First-principles data

According to PBEsol, orthorhombic CGeHf2 (Imm2, #44) has a formation energy per atom of -0.2 eV per atom. At the PBE level, CuPt-ordered In0.5Al0.5P shows a cell volume per atom of 24 Å³ per atom.